## Ca2MnPd9 in P4/mmm
r²SCAN results
field gradient Vzz (Ca): -0.02 ×10²¹ V/m²
field gradient Vzz (Mn): -0.53 ×10²¹ V/m²
field gradient's asymmetry (Mn): 0.00
quadrupole coupling size (Mn): 4.24 MHz
highest NQR line (Mn): 1.27 MHz

## CaYPd5P2 in P4/mmm, no. 123
r²SCAN results
field gradient Vzz (P): 5.60 ×10²¹ V/m²
field gradient's asymmetry (P): 0.00

## NaCuPuCl6 in P-31c, no. 163
r2SCAN+U+rVV10 results
field gradient Vzz (Na): -0.103 ×10²¹ V/m²
field gradient's asymmetry (Na): 0.39
quadrupole coupling size (Na): 0.259 MHz
highest NQR line (Na): 0.133 MHz
field gradient Vzz (Cu): -1.15 ×10²¹ V/m²
field gradient's asymmetry (Cu): 0.73

## NaCdInCl6 in P-31c, no. 163
r2SCAN+rVV10 results
field gradient Vzz (In): 0.38 ×10²¹ V/m²
field gradient's asymmetry (In): 0.00
quadrupole coupling size (In): 7.12 MHz
highest NQR line (In): 1.19 MHz
field gradient Vzz (Cl): -10.8 ×10²¹ V/m²
field gradient's asymmetry (Cl): 0.70

## BiCuIrO5 in P-1, no. 2
r2SCAN+U results
field gradient Vzz (Bi): 14.0 ×10²¹ V/m²
field gradient's asymmetry (Bi): 0.56
quadrupole coupling size (Bi): 143 MHz
highest NQR line (Bi): 23.2 MHz
field gradient Vzz (Cu): -9.42 ×10²¹ V/m²
field gradient's asymmetry (Cu): 0.28

## CaAg7Zn5 in Imm2, no. 44
r²SCAN results
field gradient Vzz (Ca): -0.48 ×10²¹ V/m²
field gradient's asymmetry (Ca): 0.45
quadrupole coupling size (Ca): 0.475 MHz
highest NQR line (Ca): 0.100 MHz

## Cs8AuI4Cl3 in R-3m
r2SCAN+rVV10 results
field gradient Vzz (Cl): -0.48 ×10²¹ V/m²
field gradient's asymmetry (Cl): 0.37
quadrupole coupling size (Cl): 0.946 MHz
highest NQR line (Cl): 0.484 MHz

## skutterudite PrOs4Sb12
r²SCAN results
field gradient Vzz (Pr): 0.00 ×10²¹ V/m²
field gradient Vzz (Sb): -21.6 ×10²¹ V/m²
field gradient's asymmetry (Sb): 0.46
quadrupole coupling size (Sb): 284 MHz
highest NQR line (Sb): 82.0 MHz

## BaSrYSbO6 in F-43m, no. 216
r²SCAN results
field gradient Vzz (Ba): 0.00 ×10²¹ V/m²
field gradient Vzz (Sr): 0.00 ×10²¹ V/m²
field gradient Vzz (Y): 0.00 ×10²¹ V/m²
field gradient Vzz (Sb): 0.00 ×10²¹ V/m²
field gradient Vzz (O): 5.89 ×10²¹ V/m²
field gradient's asymmetry (O): 0.24

## LaMoN3 in C2/c, no. 15
r²SCAN results
field gradient Vzz (Mo): 6.34 ×10²¹ V/m²
field gradient's asymmetry (Mo): 0.45
quadrupole coupling size (Mo): 3.37 MHz
highest NQR line (Mo): 0.975 MHz

## WMn4Ru in F-43m
r²SCAN results
field gradient Vzz (W): -11.3 ×10²¹ V/m²
field gradient's asymmetry (W): 0.00
field gradient Vzz (Mn): -3.37 ×10²¹ V/m²
field gradient's asymmetry (Mn): 0.03
quadrupole coupling size (Mn): 26.9 MHz
highest NQR line (Mn): 8.07 MHz

## Li3Mg5PbSb3 in R3m, no. 160
r2SCAN+rVV10 results
field gradient Vzz (Pb): 3.75 ×10²¹ V/m²
field gradient's asymmetry (Pb): 0.00

## La8IrCu2 in C2/m, no. 12
r²SCAN results
field gradient Vzz (Cu): -2.25 ×10²¹ V/m²
field gradient's asymmetry (Cu): 0.55
quadrupole coupling size (Cu): 12.0 MHz
highest NQR line (Cu): 6.27 MHz

## Nb3Co5B2 in P4/mbm
r²SCAN results
field gradient Vzz (B): 0.12 ×10²¹ V/m²
field gradient's asymmetry (B): 0.49
quadrupole coupling size (B): 0.121 MHz
highest NQR line (B): 0.063 MHz

## InGa4Al in C2/m, no. 12
r²SCAN results
field gradient Vzz (In): -3.24 ×10²¹ V/m²
field gradient's asymmetry (In): 0.35
quadrupole coupling size (In): 60.5 MHz
highest NQR line (In): 9.99 MHz
field gradient Vzz (Al): -1.73 ×10²¹ V/m²
field gradient's asymmetry (Al): 0.60

## La2Pd3GeSi4 in P-4m2, no. 115
r²SCAN results
field gradient Vzz (La): -5.04 ×10²¹ V/m²
field gradient's asymmetry (La): 0.72
quadrupole coupling size (La): 25.1 MHz
highest NQR line (La): 5.09 MHz
field gradient Vzz (Ge): -11.6 ×10²¹ V/m²
field gradient's asymmetry (Ge): 0.00